DFT results

Crystal; Space group; System; Method; Remark; Result
Ba₂LuBiO₆; C2/m; neutral vacancy on the O sublattice (4-fold site), relative to the pure elements, supercell of 30 atoms; hybrid DFT (HSE06); doubtful: it includes the strain energy of another functional's geometry; E_form 2.50 eV
YScPd (101̄0); P6̄2m; t_film = 18.3 Å; DFT (r2SCAN); -; average DOS within approximately ±0.2 eV of the Fermi level 1.129 states/eV per atom
lanthanum ferrite (LaFeO₃); Imma; -; DFT (r2SCAN); -; "a-axis lattice constant 5.537 angstrom; unit-cell parameter b 7.871 angstrom; c-axis lattice parameter 5.607 angstrom"
ordered Au₂Sn₀.₅Ge₀.₅Sb; Imma; -; optB88-vdW; -; average DOS within approximately ±0.4 eV of the Fermi level 0.418 states/eV per atom
ordered Cs₀.₅Rb₀.₅Ag₃TeS; Cm; -; hybrid DFT (HSE06); -; "Voigt–Reuss–Hill shear modulus 4.68 GPa; E_Hill 12.02 GPa; excess enthalpy over a mechanical mixture of C2/m CsRbAg₆Te₄ and C2/m CsRbAg₆S₄ 6.989 meV/atom; Poisson's ratio (Voigt–Reuss–Hill average) 0.283; polycrystalline longitudinal elastic wave velocity v_l 1.849 km s⁻¹; speed of sound (shear waves, polycrystal) 1.017 km s⁻¹"
Ag₈Cu; P1̄; -; SevenNet-0 (machine-learned potential); -; volume per atom 17.4 Å3/atom
GeBiTe₃; P3̄1m; 2D sheet, 2 monolayers; HSE06+D3(BJ); -; electron affinity 4.16 eV
Ti₃SiC (0 0 1); Pnma; t_film = 5.9 Å; hybrid DFT (HSE06); -; average DOS within approximately ±0.2 eV of the Fermi level 0.629 states/eV per atom